1. bare Ru(0001), surface Ru atom (bonded to 9 Ru, and to Cl and Ta of the adsorbate; 0.1 Å above the adsorbate-free surface's top heavy atom; one of 2 alike) beside intact adsorbed TaCl5, coverage 0.99 per nm²: r2SCAN+rVV10 shortest bond length Ru-Ru 2.64 Å, longest bond length Ru-Ru 2.77 Å, bond length Ru-Cl (to the adsorbate) 2.44 Å, bond length Ru-Ta (to the adsorbate) 2.93 Å